Simulation summary

Calculations on triclinic BiSbS4 (P-1) with r2SCAN+D3(BJ) yield a density of 5.316 g/cm³ and a mean distance to the nearest neighbour of 2.378 Å.